First-principles data

DFT-r2SCAN run on La2Pt6GeB [No. 107] finished: 5d-projected local density of states at the Fermi level per eV per lanthanum atom = 0.53, 4f-projected local density of states at the Fermi level per eV per lanthanum atom = 0.072, 5d-projected local density of states at the Fermi level per eV per platinum atom = 0.22, 4s-projected local density of states at the Fermi level per eV per germanium atom = 0.057, 4p-projected local density of states at the Fermi level per eV per germanium atom = 0.32, 2p-projected local density of states at the Fermi level per eV per boron atom = 0.28